DFT results

We ran TASK on Al3B2P5 (space group I-4m2) (on the lattice of Al3B2As5) and found that its mean electron mass is 0.35 electron masses.